First-principles data

According to r²SCAN, the (110) facet of ThSiC$_{2}$ (space group I$\bar{4}$2d, no. 122) has an ionization energy of 2.90 eV.
At the r²SCAN level, the (01-15) surface of Sr2Al2C2O (space group R-3m) shows an ionization energy of 2.69 eV.
According to r²SCAN, the (111) facet of Cs$_{2}$C$_{2}$O$_{4}$ (caesium oxalate) (space group Pbam, no. 55) has an ionization energy of 4.67 eV.
According to r²SCAN, the (0001) facet of Tl$_{2}$WO$_{4}$ (thallium(I) tungstate) (space group P$\bar{3}$m1, no. 164) has an ionization energy of 5.78 eV.